Task: estimate the r2SCAN meta-GGA result for ScIn$_{2}$NpO$_{8}$ (Cmmm).
Answer: ⟨q$_{Bader}$⟩(Sc) 2.13 e, ⟨q$_{Bader}$⟩(In) 2.01 e, ⟨q$_{Bader}$⟩(Np) 2.95 e and ⟨q$_{Bader}$⟩(O) -1.14 e

Q: What does r2SCAN meta-GGA give for Ba$_{2}$BiRhO$_{6}$ (Fm$\bar{3}$m)?
A: The ⟨q$_{Bader}$⟩(Ba) is 1.60 e, the ⟨q$_{Bader}$⟩(Bi) is 2.05 e, the ⟨q$_{Bader}$⟩(Rh) is 1.76 e and the ⟨q$_{Bader}$⟩(O) is -1.17 e.

Q: What does r2SCAN meta-GGA give for La$_{4}$Mg (I4/mmm)?
A: The ⟨q$_{Bader}$⟩(La) is 0.16 e and the ⟨q$_{Bader}$⟩(Mg) is -0.65 e.

Task: estimate the r2SCAN meta-GGA result for Y$_{3}$Cu$_{9}$Zn$_{2}$ (Immm).
Answer: ⟨q$_{Bader}$⟩(Y) 1.70 e, ⟨q$_{Bader}$⟩(Cu) -0.54 e and ⟨q$_{Bader}$⟩(Zn) -0.11 e

Task: estimate the r2SCAN+rVV10 result for Rb2MgUTe4 (P2/m).
Answer: ⟨q$_{Bader}$⟩(Rb) 0.77 e, ⟨q$_{Bader}$⟩(Mg) 1.65 e, ⟨q$_{Bader}$⟩(U) 1.79 e and ⟨q$_{Bader}$⟩(Te) -1.25 e

Task: estimate the r2SCAN meta-GGA result for Ti$_{3}$PdPt$_{2}$Zn$_{2}$Al (Amm2).
Answer: ⟨q$_{Bader}$⟩(Ti) 1.39 e, ⟨q$_{Bader}$⟩(Pd) -1.65 e, ⟨q$_{Bader}$⟩(Pt) -1.97 e, ⟨q$_{Bader}$⟩(Zn) -0.06 e and ⟨q$_{Bader}$⟩(Al) 1.53 e

Task: estimate the r2SCAN meta-GGA result for Mn$_{2}$Co$_{2}$NiPtAl$_{2}$ (P$\bar{4}$m2).
Answer: ⟨q$_{Bader}$⟩(Mn) 0.63 e, ⟨q$_{Bader}$⟩(Co) -0.71 e, ⟨q$_{Bader}$⟩(Ni) -1.28 e, ⟨q$_{Bader}$⟩(Pt) -2.35 e and ⟨q$_{Bader}$⟩(Al) 1.90 e

Task: estimate the r2SCAN meta-GGA result for Rh2PdSn4 (R-3m).
Answer: ⟨q$_{Bader}$⟩(Rh) -0.86 e, ⟨q$_{Bader}$⟩(Pd) -0.59 e and ⟨q$_{Bader}$⟩(Sn) 0.58 e

Task: estimate the r2SCAN+rVV10 result for K$_{3}$CeNp$_{2}$S$_{6}$ (C2/m).
Answer: ⟨q$_{Bader}$⟩(K) 0.80 e, ⟨q$_{Bader}$⟩(Ce) 1.85 e, ⟨q$_{Bader}$⟩(Np) 1.89 e and ⟨q$_{Bader}$⟩(S) -1.34 e

Q: What does r2SCAN meta-GGA give for CrPt$_{9}$Al$_{2}$ (P4/mmm)?
A: The ⟨q$_{Bader}$⟩(Cr) is 1.18 e, the ⟨q$_{Bader}$⟩(Pt) is -0.61 e and the ⟨q$_{Bader}$⟩(Al) is 2.17 e.

Task: estimate the r2SCAN meta-GGA result for Pt$_{2}$Ag$_{3}$Au$_{2}$ (C2/m).
Answer: ⟨q$_{Bader}$⟩(Pt) -0.24 e, ⟨q$_{Bader}$⟩(Ag) 0.25 e and ⟨q$_{Bader}$⟩(Au) -0.14 e

Task: estimate the r2SCAN meta-GGA result for La$_{6}$Ag$_{2}$C (P2$_{1}$/c).
Answer: ⟨q$_{Bader}$⟩(La) 0.96 e, ⟨q$_{Bader}$⟩(Ag) -1.81 e and ⟨q$_{Bader}$⟩(C) -2.01 e

Q: What does r2SCAN+rVV10 give for AuPaBr$_{6}$ (P$\bar{1}$)?
A: The ⟨q$_{Bader}$⟩(Au) is 0.22 e, the ⟨q$_{Bader}$⟩(Pa) is 2.41 e and the ⟨q$_{Bader}$⟩(Br) is -0.44 e.

Q: What does r2SCAN+U+rVV10 give for MnIn2Cl4 (Pbam)?
A: The ⟨q$_{Bader}$⟩(Mn) is 1.45 e, the ⟨q$_{Bader}$⟩(In) is 0.77 e and the ⟨q$_{Bader}$⟩(Cl) is -0.75 e.

Task: estimate the r2SCAN meta-GGA result for Sc$_{3}$N$_{2}$ (R$\bar{3}$m).
Answer: ⟨q$_{Bader}$⟩(Sc) 1.40 e and ⟨q$_{Bader}$⟩(N) -1.99 e

Q: What does r2SCAN meta-GGA give for Zn$_{3}$(PO$_{4}$)$_{2}$ (P$\bar{1}$)?
A: The ⟨q$_{Bader}$⟩(Zn) is 1.43 e, the ⟨q$_{Bader}$⟩(P) is 3.87 e and the ⟨q$_{Bader}$⟩(O) is -1.51 e.

Task: estimate the r2SCAN meta-GGA result for TiRh$_{2}$Zn (Fm$\bar{3}$m).
Answer: ⟨q$_{Bader}$⟩(Ti) 1.55 e, ⟨q$_{Bader}$⟩(Rh) -0.92 e and ⟨q$_{Bader}$⟩(Zn) 0.28 e

Q: What does r2SCAN meta-GGA give for Co$_{2}$GaGe (P4/mmm)?
A: The ⟨q$_{Bader}$⟩(Co) is -0.22 e, the ⟨q$_{Bader}$⟩(Ga) is 0.33 e and the ⟨q$_{Bader}$⟩(Ge) is 0.12 e.

Task: estimate the r2SCAN meta-GGA result for ZrNiZnAl (F$\bar{4}$3m).
Answer: ⟨q$_{Bader}$⟩(Zr) 1.39 e, ⟨q$_{Bader}$⟩(Ni) -1.38 e, ⟨q$_{Bader}$⟩(Zn) -0.89 e and ⟨q$_{Bader}$⟩(Al) 0.89 e

Q: What does r2SCAN meta-GGA give for RuRhPt2 (I-4m2)?
A: The ⟨q$_{Bader}$⟩(Ru) is 0.41 e, the ⟨q$_{Bader}$⟩(Rh) is 0.12 e and the ⟨q$_{Bader}$⟩(Pt) is -0.27 e.

Q: What does r2SCAN meta-GGA give for Ca2Rh2Sn (P4/mbm)?
A: The ⟨q$_{Bader}$⟩(Ca) is 1.32 e, the ⟨q$_{Bader}$⟩(Rh) is -1.15 e and the ⟨q$_{Bader}$⟩(Sn) is -0.34 e.

Q: What does r2SCAN+rVV10 give for AgCdAsTe$_{3}$ (Cc)?
A: The ⟨q$_{Bader}$⟩(Ag) is 0.16 e, the ⟨q$_{Bader}$⟩(Cd) is 0.59 e, the ⟨q$_{Bader}$⟩(As) is 0.10 e and the ⟨q$_{Bader}$⟩(Te) is -0.28 e.

Q: What does r2SCAN meta-GGA give for ZnO (Pnma)?
A: The ⟨q$_{Bader}$⟩(Zn) is 1.29 e and the ⟨q$_{Bader}$⟩(O) is -1.29 e.

Task: estimate the r2SCAN meta-GGA result for LiGdRhSb (F$\bar{4}$3m).
Answer: ⟨q$_{Bader}$⟩(Li) 0.85 e, ⟨q$_{Bader}$⟩(Gd) 1.33 e, ⟨q$_{Bader}$⟩(Rh) -1.23 e and ⟨q$_{Bader}$⟩(Sb) -0.95 e

Task: estimate the r2SCAN meta-GGA result for Ag$_{6}$Ge$_{2}$O$_{7}$ (P2$_{1}$).
Answer: ⟨q$_{Bader}$⟩(Ag) 0.60 e, ⟨q$_{Bader}$⟩(Ge) 2.41 e and ⟨q$_{Bader}$⟩(O) -1.20 e

Q: What does r2SCAN meta-GGA give for CeFe4As12 (Im-3)?
A: The ⟨q$_{Bader}$⟩(Ce) is 1.59 e, the ⟨q$_{Bader}$⟩(Fe) is 0.22 e and the ⟨q$_{Bader}$⟩(As) is -0.21 e.

Task: estimate the r2SCAN meta-GGA result for CsGd$_{2}$Cu$_{3}$S$_{5}$ (Cmcm).
Answer: ⟨q$_{Bader}$⟩(Cs) 0.80 e, ⟨q$_{Bader}$⟩(Gd) 1.88 e, ⟨q$_{Bader}$⟩(Cu) 0.45 e and ⟨q$_{Bader}$⟩(S) -1.18 e

Q: What does r2SCAN meta-GGA give for Ag$_{2}$SeCl (P2$_{1}$/c)?
A: The ⟨q$_{Bader}$⟩(Ag) is 0.44 e, the ⟨q$_{Bader}$⟩(Se) is -0.29 e and the ⟨q$_{Bader}$⟩(Cl) is -0.60 e.

Task: estimate the r2SCAN meta-GGA result for Mg$_{2}$Rh$_{3}$Sn (P$\bar{3}$m1).
Answer: ⟨q$_{Bader}$⟩(Mg) 1.60 e, ⟨q$_{Bader}$⟩(Rh) -1.25 e and ⟨q$_{Bader}$⟩(Sn) 0.55 e

Task: estimate the r2SCAN+rVV10 result for K$_{2}$Sc$_{2}$PaS$_{6}$ (C2/m).
Answer: ⟨q$_{Bader}$⟩(K) 0.82 e, ⟨q$_{Bader}$⟩(Sc) 1.88 e, ⟨q$_{Bader}$⟩(Pa) 2.24 e and ⟨q$_{Bader}$⟩(S) -1.27 e

Task: estimate the r2SCAN meta-GGA result for Ni3VSe3S (R3m).
Answer: ⟨q$_{Bader}$⟩(Ni) 0.39 e, ⟨q$_{Bader}$⟩(V) 1.32 e, ⟨q$_{Bader}$⟩(Se) -0.58 e and ⟨q$_{Bader}$⟩(S) -0.76 e

Q: What does r2SCAN meta-GGA give for SrMg$_{3}$Pd$_{2}$ (P6/mmm)?
A: The ⟨q$_{Bader}$⟩(Sr) is 1.34 e, the ⟨q$_{Bader}$⟩(Mg) is 1.30 e and the ⟨q$_{Bader}$⟩(Pd) is -2.62 e.